Computed values

| crystal | space group | functional | formation energy [eV/atom] |
|---|---|---|---|
| orthorhombic Ca2Pd5PtAl4 | Cmmm | LDA | -0.92 |